Computed values

At the HSE06-D3(BJ)//r²SCAN+rVV10 with a ωB97M-V cluster correction level, the etch step (*O)2Si(OH)2 + H2O(g) + H2O(g) → (*O)Si(OH)3 + *OH + H2O(g) (H2O breaking the Si-O back bond, with a second H2O as the proton's relay; once the site has reacted with 1 H2O) on a-SiO2 (1.4 free OH nm⁻²) (initial d(Si-O) = 1.61, 1.62, 1.63, 1.63 Å at the reacting Si, 1.63 Å bond broken, cell area 1.45 nm²) (remark: not checked against measurements; a better way to the gas may need less; one patch of a glass that a learned potential made; one site of one small amorphous model; the surface is metastable, as it has a lower form) shows an E_des of the gaseous product of 0.44 eV. At the PBEsol + non-self-consistent spin-orbit coupling on rescaled r²SCAN geometries level, an unsupported (0001) film with a thickness of 1.04 nm, made of Al3Pt2 (No. 164) (10 atomic layers thick, terminated on each side by Al 0.97 Å above the next Pt plane before relaxation, current in the [11-20] direction at 300 K) (remark: not checked against measurements) shows a conductance per unit width in the ballistic limit (Fermi energy shifted by -0.2 eV) of 7.17 G₀/nm, a conductance per unit width in the ballistic limit (Fermi energy shifted by -0.1 eV) of 6.65 G₀/nm, a conductance per unit width in the ballistic limit (Fermi energy shifted by +0.1 eV) of 5.56 G₀/nm and a conductance per unit width in the ballistic limit (Fermi energy shifted by +0.2 eV) of 5.31 G₀/nm. At the ωB97X-D3(BJ) level, gas-phase ligand exchange between Ir(acac)(CO)2 and GeH4 forming IrH(CO)2 and GeH3OC(CH3)(CHC(CH3)(O)) (acac: acetylacetonate) shows an activation entropy ΔS‡ at 298 K and 1 bar for the singlet pathway from isolated reactants of -143.8 J/(mol K) and a ΔZPE‡ (singlet, relative to separated reactants) of 4.9 kJ mol⁻¹. At the HSE06 on r²SCAN geometries level, cubic SrTiO3 (Pm-3m) with Sb on 12.5% of the Ti sites (2.1×10²¹ cm⁻³) (periodic array of neutral dopants, at the undoped r2SCAN lattice, no spin-orbit coupling) (remark: not checked against measurements; forms that distort the whole host were lower) shows a height of the Fermi level above the conduction band bottom in the undoped crystal with the same free-electron density and a uniform neutralising background of 0.262 eV. According to DFT-r2SCAN, an O atom (bonded to 1 Ga and 2 Zn; to 2 Ga and 2 Zn without the defect; 3.09 Å from the defect) at interstitial H (charge -1; as a hydroxyl; nearest metals Zn at 2.4 Å, Zn at 2.4 Å, Zn at 2.5 Å, Zn at 2.6 Å and Ga at 2.7 Å) in amorphous gallium-zinc oxide (1:1 Ga:Zn) (remark: not checked against measurements; a learned potential made the glass; metals trap two of the electrons; includes a lasting rearrangement of the glass; without the cell's charged background, about 0.2 eV higher per unit of positive charge; with the core hole its sign may differ) has an O 1s XPS binding energy shift (initial-state approximation) referenced to the mean of all O sites in the defect-free film of -0.71 eV and an O 1s binding energy shift without final-state effects, relative to the same atom in the absence of the defect of -1.14 eV. According to RPBE//rev-vdW-DF2, the reaction 13 Al(CH3CH(CH2)CH3)3(g) + 9 Cu(P(CH3)3)(acac)(g) → Cu9Al4(s) + 9 Al(CH3CH(CH2)CH3)2(acac)(g) + 21 CH3C(CH2)CH3(g) + 9 P(CH3)3(g) + 21/2 H2(g) (acac: acetylacetonate) (remark: this method missed its lab check, putting depositions too far uphill) has a reaction energy (electronic) of -10.21 eV, a reaction free energy at 200 °C with each gas at 1 bar of -31.03 eV, a reaction free energy at 300 °C with each gas at 1 bar of -34.70 eV and a reaction free energy at 400 °C with each gas at 1 bar of -38.37 eV. At the DFT-r2SCAN level, ordered Mo-for-W substitution (1 per 16 W sites) in W (wolfram) (No. 229) (W15Mo cell in Pm-3m, no net charge, uniaxial-stress tension in [100], other stress components zero) shows a true stress at 1% tensile strain of 4.21 GPa, a true stress at 2.5% tensile strain of 10.0 GPa, a true stress at 5% tensile strain of 18.8 GPa, a true stress at 7.5% tensile strain of 25.7 GPa, a true stress at 10% tensile strain of 30.0 GPa and a true stress at 12.5% tensile strain of 31.6 GPa. According to rev-vdW-DF2//r²SCAN+rVV10, the etch reaction FeF3(s) + CH4(g) → FeF2(CH3)(g) + HF(g) of FeF3 (bulk) (R-3c) (remark: only r2SCAN+rVV10 has a lab check's verdict) has an overall energy of reaction per atom etched of 3.03 eV. According to DFT-r2SCAN, an O atom (bonded to 1 In, 1 Ga and 1 Zn; 2.84 Å from the defect) at interstitial H (charge -1; as a hydroxyl; nearest metals Zn at 2.4 Å, Ga at 2.4 Å, Zn at 2.4 Å, Zn at 2.7 Å and Ga at 3.1 Å) in amorphous InGaZnO_x (In/Ga/Zn molar ratio 2/1/3) (remark: not checked against measurements; a learned potential made the glass; it may ionize in a larger cell; metals trap two of the electrons, and in HSE06 such forms are almost never as stable as charge +1; without the cell's charged background, about 0.2 eV higher per unit of positive charge; with the core hole its sign may differ) has an O 1s XPS binding energy shift (initial-state approximation) referenced to the mean of all O sites in the defect-free film of -0.08 eV and an O 1s binding energy shift without final-state effects, relative to the same atom in the absence of the defect of -0.17 eV. At the DFT-HSE06 level, an added N atom (bonded to 2 O at 1.23 to 1.24 Å and 1 In at 2.39 Å; 5.0 Å into the amorphous In2O3 from the interface) at N on O's site with added H (charge +6; 4.6 Å into the amorphous In2O3 from the interface) in a stack of non-crystalline HfO2 layer over a non-crystalline In2O3 underlayer (remark: one small model of the interface; includes a wider rearrangement of the stack; an unsure alignment; atoms move off their sites) shows a ground-state intrinsic atomic orbital charge q_IAO of N of 0.37 e. At the HSE06-D3(BJ)//r²SCAN+rVV10 with a ωB97M-V cluster correction level, the etch step (*Ge)GeH3 → *GeH + GeH2(g) (GeH2 leaving) on Ge(111), with one H on each top Ge atom (1.25 nm² cell) (remark: r2SCAN+rVV10 missed its lab check on barriers; a lower path may exist; the products lie above the transition state; the saddle covers only part of the step) shows an activation energy barrier of 1.71 eV and an overall reaction barrier, taken as the greatest climb from any state to a later one on the energy profile including desorption of 2.24 eV. According to DFT-r2SCAN, an O atom (bonded to 4 In at 2.13 to 2.27 Å) in amorphous In2O3 (defect-free, quenched sample 5) (remark: such values missed their lab check; a learned potential made the glass) has a C_Q (e²qQ/h) of ¹⁷O of 1.72 MHz and a η_Q of 0.71. At the r²SCAN ΔSCF on r²SCAN+rVV10 geometries level, a C atom (bonded to 3 H and C; one of 3 alike) of intact adsorbed AsH2(tBu) on clean Cu(111) (θ = 1.14 nm⁻²) (remark: not checked against measurements; the hole is probably overscreened in this small cell) shows a core-level C 1s binding-energy shift (relative to C bonded to 3 H and C in gaseous AsH2(tBu), after adding the adsorbate-free surface's work function) of -0.73 eV and a final-state (screening) part of the C 1s shift (relative to C bonded to 3 H and C in gaseous AsH2(tBu), after adding the adsorbate-free surface's work function) of -1.92 eV. At the B3LYP-D4/C-PCM level, intermediate INT1 of aqueous-phase Si–N bond scission by HF2⁻ in the Si3N4 model cluster Si(OH)3-NH2 (1 further explicit water, etchant at 1 mol/L, associative path; at this point: adduct) shows an interatomic distance r(Si-N) for the bond to the departing group of 1.741 angstrom, an interatomic distance between Si and F in the new bond of 1.741 angstrom and an angle of the new bond relative to the bond to the leaving group of 91 °. According to r²SCAN+rVV10, an MFM capacitor at V = 0 (film: Pca21 Hf0.5Zr0.5O2 (001), both electrodes: TaN (111) with Ta termination) (8 cation planes thick, ordered alloy, rock-salt TaN strained to fit the film, abrupt single-domain model, polarization counted from cubic fluorite, with 1/2 O added for each outermost cation at its top interface, polarized away from the top interface, at the interface that the polarization points toward) (remark: not checked against measurements; an electrode reconstructed) has an areal density of Hf(film)–Ta(electrode) contacts of 15.1 per nm², a minimum distance between Hf in the film and Ta in the electrode of 2.91 angstrom and a ⟨d⟩ of Hf(film)–Ta(electrode) contacts of 3.35 angstrom. At the r²SCAN+rVV10 level, ZrCl4 on AlN(10-10) with every top Al capped by one OH and every top N capped by one H (1.08 intact molecules per nm²) (remark: the surface is metastable, as it has a lower form) shows a shortest Zr(adsorbate)-O(surface) bond length of 2.26 angstrom, a min. d(H···Cl), H-bond with surface N-H as the donor of 2.54 angstrom and a maximum change in Zr–Cl bond length upon adsorption of 0.190 angstrom.